Computed values

We ran r²SCAN on the neutral $\mathrm{V_{Co}}$ defect in monoclinic Co$_2$Ni$_3$Si$_{10}$ (C2/m, monoclinic) (45-atom cell, μ$_i$ = μ$_i$(pure element)) (remark: doubtful: it includes the strain energy of another functional's geometry) and found that its E$_f$ is 3.15 eV.
When a neutral Sc-on-In antisite in Sc3In2N5 (Immm) (30-atom cell, from the pure elements) is calculated with SevenNet-l3i5 (machine-learned potential), the E$_f$ is -4.46 eV.
When the neutral $\mathrm{K_{i}}$ defect in cubic ordered KI$_{0.75}$Cl$_{0.25}$ (Pm-3m, cubic) (32-atom cell, μ$_i$ = μ$_i$(pure element)) is calculated with RPBE (remark: doubtful: it includes the strain energy of another functional's geometry), the E$_f$ is 1.85 eV.
We ran r2SCAN+rVV10 on the neutral $\mathrm{Li_{i}}$ defect in hexagonal tin monocarbide (P6$_3$mc, hexagonal) (supercell size: 48 atoms, chemical potential limit: Sn-rich) (remark: doubtful) and found that its E$_f$ is 1.12 eV.